At the r2SCAN+rVV10 level, a free-standing (101) slab of tetragonal (P42/nmc) ZrO2 with 6 cation layers (indexed on a 3.6 × 3.6 × 5.2 Å cell, bare, doped with 1 Ti for Zr per 45 Å² cell, dopants in the middle layers) (remark: not checked against measurements) shows an average effective coordination number of Ti of 4.1, an average Ti bond length of 1.893 Å, a mean net atomic charge of Ti from Bader analysis of 2.31 e and an average change in the vectors between bonded atoms far from any dopant of 0.07 Å.